{"formula": "tetragonal I4MnRb2", "sg": "I4/mmm, tetragonal", "case": "-2.25% biaxial strain in the (001) plane, other dimensions held", "xc": "PBEsol+DMFT", "highest long-lived on-site d-electron moment in the paramagnetic (PM) phase [μ_B]": 4.847, "highest instantaneous on-site magnetic moment of the d electrons [μ_B]": 4.862}
{"formula": "tetragonal Cl2MnO2Pb2", "sg": "I4/mmm, tetragonal", "xc": "PBEsol+DMFT", "highest long-lived on-site d-electron moment in the paramagnetic (PM) phase [μ_B]": 4.776, "highest instantaneous on-site magnetic moment of the d electrons [μ_B]": 4.799}
{"formula": "tetragonal As2CaCoRu", "sg": "I-4m2, tetragonal", "xc": "PBEsol+DMFT", "highest long-lived on-site d-electron moment in the paramagnetic (PM) phase [μ_B]": 0.078, "highest instantaneous on-site magnetic moment of the d electrons [μ_B]": 1.452, "quasiparticle mass renormalization": 1.172}
{"formula": "L12 FePd3", "sg": "Pm-3m, cubic", "case": "+1.5% biaxial strain in the (110) plane", "xc": "PBEsol+DMFT", "highest long-lived on-site d-electron moment in the paramagnetic (PM) phase [μ_B]": 3.018, "highest instantaneous on-site magnetic moment of the d electrons [μ_B]": 3.118}